Computed values

MgTe (magnesium telluride) (#136); r²SCAN; lattice parameter along the a axis 7.794 Å; c-axis length 4.640 Å